Compound; Space group; Case; Method; Remark; Result
hydroxylated MgO(111), with 13.1 bridging OH per nm²; -; "Cl atom (bonded to Si; one of 2 alike) of intact adsorbed SiCl4, coverage 1.09 per nm²"; r2SCAN+rVV10; a bond of the surface opens; "Cl–Si bond length 2.10 Å; perpendicular height above the outermost heavy atom of the adsorbate-free substrate 3.5 Å"
amorphous SiO2; -; one H2O molecule, at one cell's lowest site, centred 1.93 Å from the nearest atom of the undisturbed glass, closest contact H to O 1.65 Å, at rest; r2SCAN+rVV10; a learned potential made the glass; "highest harmonic eigenfrequency of the guest with the glass immobilised 3650 cm-1; harmonic wavenumber ν̃ of the 2nd highest guest mode in a rigid glass matrix 3340 cm-1; 3rd largest harmonic wavenumber of the guest species with the host immobilized 1560 cm-1; 4th largest harmonic wavenumber of the guest species with the host immobilized 1000 cm-1; 5th largest harmonic wavenumber of the guest species with the host immobilized 680 cm-1; 6th largest harmonic wavenumber of the guest species with the host immobilized 470 cm-1"
indium zinc oxide (amorphous, 1 In per 3 Zn); -; "O atom (bonded to 4 Zn; 3.34 Å from the defect) (the lower in coupling of 2 such) at an O vacancy (charge 0; the missing O was bonded to 1 In and 3 Zn; nearest metals Zn at 1.7 Å, Zn at 1.8 Å, In at 2.0 Å, Zn at 2.4 Å and In at 3.3 Å)"; LAK on r2SCAN geometries; "such values missed their lab check; a learned potential made the glass; the sign means little, as η is near 1"; electric quadrupole coupling constant C_Q of the O-17 nucleus 1.16 MHz
amorphous Si3N4 with 4.3 NH2 and 4.3 NH per nm²; -; reaction N-H* + MoCp2H2 → N-MoH2(C5H5)* + CpH (MoCp2H2 = bis(cyclopentadienyl)dihydridomolybdenum), 1.16 nm² cell, gas at 10 Pa; transition-state theory on r2SCAN+rVV10; "this method missed its lab check on sticking probabilities; its edge-sharing tetrahedra may be unusually reactive; one patch of a glass that a learned potential made; the slab has a lower form"; "common logarithm of the net per-site reaction rate in s⁻¹ at 150 °C, competition from other reactions ignored -17.6; common logarithm of the net per-site reaction rate in s⁻¹ at 250 °C, competition from other reactions ignored -14.6; common logarithm of the net per-site reaction rate in s⁻¹ at 350 °C, competition from other reactions ignored -12.5; common logarithm of the net per-site reaction rate in s⁻¹ at 450 °C, competition from other reactions ignored -10.9"
columbium; Im-3m, No. 229; free-standing [100] nanowire (d = 1.06 nm), 16 atoms per repeat; PBEsol on rescaled r2SCAN geometries; run without spin, though it may be magnetic; density of states at the Fermi level 1.39 states/(eV atom)
Pca2₁ Hf0.5Zr0.5O2 with 12.5% Ce on the cation sites; -; stress-free, one quasi-random Hf14Zr14Ce4O64 cell, uniform polarization reversal with the polar and spacer layers swapping roles; LDA; not checked against measurements; "ΔE(reversed − initial), same dopant site occupancy 5.1 meV per formula unit; ferroelectric polarization Ps along c, half of the total reversal 2P_s 49.9 μC cm⁻²"
indium gallium oxide (amorphous, 1 In per 1 Ga); -; "Ga atom (bonded to 4 O; to 5 O without the defect; 2.72 Å from the defect) at an O vacancy (charge 0; the missing O was bonded to 1 In and 3 Ga; nearest metals In at 1.5 Å, Ga at 1.6 Å, Ga at 2.7 Å, Ga at 2.7 Å and Ga at 3.1 Å)"; r2SCAN; "such values missed their lab check; a learned potential made the glass; includes a lasting rearrangement of the glass; the sign means little, as η is near 1"; "nuclear quadrupole coupling constant C_Q of ⁷¹Ga 15.2 MHz; ηQ 0.98"
monoclinic HfO2(-111) hydroxylated to 2.3 bridged and 2.3 terminal OH groups/nm²; -; "C atom (in C2H7HfO3; bonded to 3 H and O; one of 2 alike) of the adsorbed product of the step O-Hf(OMe)3* + H2O → O-Hf(OH)(OMe)2* + MeOH (earlier: Hf(OMe)4 monomer binds at O-H and loses OMe as MeOH), coverage 0.76 per nm²"; HSE06 ΔSCF on r2SCAN+rVV10 geometries; "its lab check passed, but had no case like this; the product may have lower forms"; C 1s BE (vs. E_vac of the adsorbate-free surface, one-point calibration to experiment) 291.30 eV
Si(100)-(2×1), with one H on each dimer atom; -; "reaction Si(nPr)(OMe)3 → Si(nPr)(OMe)2* + OMe* (opening one of the surface's Si-Si bonds; Si(nPr)(OMe)3 = trimethoxy(propyl)silane), 1.18 nm² cell, gas at 10 Pa"; transition-state theory on r2SCAN+rVV10; "this method missed its lab check on sticking probabilities; the product can fall back, so it assumes a further step that takes 1 s; with estimated vibrations"; "common logarithm of the net per-site reaction rate in s⁻¹ at 150 °C, competition from other reactions ignored -20.0; common logarithm of the net per-site reaction rate in s⁻¹ at 250 °C, competition from other reactions ignored -18.8; common logarithm of the net per-site reaction rate in s⁻¹ at 350 °C, competition from other reactions ignored -18.6; common logarithm of the net per-site reaction rate in s⁻¹ at 450 °C, competition from other reactions ignored -18.4"
amorphous indium gallium zinc oxide with an atomic ratio of In:Ga:Zn = 1:1:2; -; "O atom (neighbours In at 2.13 Å (which has 5 O), In at 2.21 Å (5 O), In at 2.23 Å (6 O), In at 2.27 Å (6 O); 2.52 Å from the defect) at interstitial H (charge -1; as H on metal; nearest metals Zn at 1.5 Å, In at 2.0 Å, In at 3.3 Å, Zn at 3.6 Å and In at 3.7 Å)"; HSE06 on r2SCAN geometries; "such values missed their lab check; a learned potential made the glass; usually not the lowest form at this charge; includes a lasting rearrangement of the glass"; "electric quadrupole coupling constant C_Q of the O-17 nucleus -3.51 MHz; ηQ 0.43"
the aqueous cleavage of the Si-N bond of Si(NHSiH3)3-NH2 (a cluster model of silicon nitride) by OH⁻ with N(CH3)4⁺; -; 3 further explicit waters, etchant at 1 mol/L, its parts already together, associative path; ωB97M-V/SMD//B3LYP-D4; "this method missed its lab check; the change with temperature is unreliable; ωB97M-V's Si-N barriers are far below those from measured etch rates"; "Gibbs energy of activation at 80 °C taken as the largest increase from the reactants or any preceding minimum 61.2 kJ/mol; log10 of the reaction rate per bond in 1/s from the Eyring equation at 80 °C with the preassociated etchant complex at 1 M 3.8"
conversion of Mo(C6H6)2(g) + 6 H2(g) into elemental Mo(s) + 6 C2H4(g); -; -; ωB97M-V with measured sublimation enthalpies; this method missed its lab check; heat of reaction at 298 K (ΔH) -0.71 eV
Ta at the coincidence interface of Mo(110) with bcc Ta(110); -; one solute atom per 0.63 nm², matched at 9:8 surface cells, rotated by 19.5°, Ta strained by 1.1% and 1.1%; RPBE; "not checked against measurements; an idealized interface, with no sites tried inside the Ta; an atom of the conductor has entered the other material"; minimum segregation energy over all sites, relative to a substitutional site in bulk Mo (negative if bound) 0.08 eV
the reaction CH3C(CH3)CH3* → CH3C(CH2)CH3* + H* on Si-terminated tetragonal WSi2(112); -; -; rev-vdW-DF2; not checked against measurements; reaction energy at infinite separation of the adsorbed species 0.25 eV
copper; Fm-3m, No. 225; Ti substituting for Cu at an intrinsic stacking fault (ISF) on (111); r2SCAN; this method missed its lab check; change in fault energy per 1% of sites, estimated for a dilute random solid solution -1.0 mJ/m²
reaction Al(C2H5)2(Cp)* → Al(C2H5)(Cp)* + C2H5* on Al/Rh-terminated RhAl(110); -; -; harmonic transition-state theory on optB88-vdW//rev-vdW-DF2; the same calculation in rev-vdW-DF2 missed its lab check on barriers; "lg(k_fwd/s⁻¹) at 200 °C 10.4; lg(k_fwd/s⁻¹) at 300 °C 10.8; lg(k_fwd/s⁻¹) at 400 °C 11.2; log₁₀(k_−1/s⁻¹), reverse step, per site with θ = 1 for each reacting adsorbate, T = 300 °C 7.9; log₁₀ of the surface reaction probability per collision from the gas phase at 300 °C 0.0"
InCl3 adsorbed on bare RuAl(110); -; coverage 1.00 per nm², reacted: split into InCl (on Ru) and 2 × Cl (on Al and Ru), 2 In-Cl bonds opened; r2SCAN+rVV10; "this method missed its lab check; counts from the monomer, though the vapour can be largely dimers"; energy of reactive adsorption from the gas phase, negative for exothermic adsorption -4.35 eV
reaction Ru(EtCp)2* → Ru(EtCp)* + (EtCp)* on Ru(0001) precovered with 5.0 O per nm²; -; 1.59 nm² cell; rev-vdW-DF2; "this method missed its lab check on clean surfaces' barriers; a lower path, on which other bonds change too, may exist; the path may rise further; any barrier to entering the layer is left out; only an estimate, as no saddle converged"; apparent activation energy relative to the gas-phase reactant 0.30 eV
H interstitial near the interfaces of a ZrO2/SiO2/Si(001) gate stack; -; 1.0 Å into the Si from interface 1, the upper (001) face of Si against SiO2, bonded to 2 Si at charge +1, bonded to 1 Zr at charge -1, Fermi level at the VBM of Si, against H2 molecules; HSE06; "one site in one model; not checked against measurements"; defect formation energy E_f for q = +1 0.51 eV
amorphous In-Ga-Zn oxide (In:Ga:Zn = 2:1:2); -; "O atom (bonded to 1 In, 1 Ga and 2 Zn; 2.90 Å from the defect) (the higher in coupling of 2 such) at an O vacancy (charge 0; the missing O was bonded to 1 In, 1 Ga and 1 Zn; nearest metals Ga at 1.5 Å, Zn at 1.6 Å, In at 2.2 Å, Zn at 3.3 Å and Zn at 3.4 Å)"; r2SCAN; "such values missed their lab check; a learned potential made the glass"; "electric quadrupole coupling constant C_Q of the O-17 nucleus 3.05 MHz; ηQ 0.75"
a-HfO2 on a-SiO2; -; "O atom (bonded to 2 Si at 1.64 to 1.81 Å and 1 Hf at 2.21 Å; 2.2 Å from the defect's centre; 1.8 Å into the amorphous SiO2 from the interface) at interstitial H (charge -1; 0.9 Å into the amorphous SiO2 from the interface) in a stack"; r2SCAN ΔSCF on HSE06 geometries; "atoms' shifts narrowly missed their lab check; one small model of the interface; includes this model's interface dipole"; core-level shift (CLS) of O 1s from its mean binding energy inside the pristine (defect-free) amorphous HfO2 1.42 eV
Mg-Ti co-doped wurtzite GaN with 8.33% Mg and 8.33% Ti on the cation sites; -; stress-free, one quasi-random Ga40Mg4Ti4N48 cell; r2SCAN+rVV10; -; "average Born dynamical charge of N transverse to the c axis -2.67 e; mean Z*33 of N (3 ∥ c) -2.84 e"
Ca-Nb co-doped wurtzite GaN with 33.3% Ca and 16.7% Nb on the cation sites; -; stress-free, one quasi-random Ga24Ca16Nb8N48 cell; r2SCAN; not checked against measurements; "a 3.476 Å; lattice constant c 5.353 Å"
P42/nmc tetragonal ZrO2, Nd on 6.25% of cation sites, compensating O vacancies on 1.56% of O sites; -; stress-free, one quasi-random Zr30Nd2O63 cell; HSE06 on r2SCAN+rVV10 geometries; the same calculation in r2SCAN+rVV10 missed its lab check; total energy relative to the ferroelectric orthorhombic phase (Pca21) 4.3 meV per formula unit